First-principles data

When the reaction O-H* + SiMe(NMe2)3 → O-SiMe(NMe2)2* + HNMe2 (first ligand exchange) on SiO2(101) (α-cristobalite, 4.9 single silanols/nm²) (1.63 nm² supercell) is calculated with RPBE//r2SCAN+rVV10 (remark: r2SCAN+rVV10 missed its lab check on barriers), the activation barrier (largest rise from a minimum to a saddle) is 0.94 eV, the transition-state energy (relative to the separated reactants) is 1.08 eV, the reverse barrier (largest rise from a minimum to a saddle) is 1.50 eV and the overall barrier (largest rise from any state to a later one, desorption included) is 1.08 eV.

We ran HSE06-D3(BJ)//r2SCAN+rVV10 on the reaction O-H* + SiH(NMe2)3 → O-SiH(NMe2)2* + HNMe2 (first ligand exchange) on hydroxylated wurtzite ZnO(0001) surface with a bridging OH density of 5.6 nm⁻² (1.08 nm² surface cell) (remark: r2SCAN+rVV10 missed its lab check on barriers; a higher saddle may lie on the way; a more strongly bound state lies off this path; the polar slab has an unscreened field) and found that its activation barrier (from the adsorbed state) is 0.76 eV.